mBEEF run on AgSbS (Pnma, no. 62) finished: electron effective mass = 0.09 m_e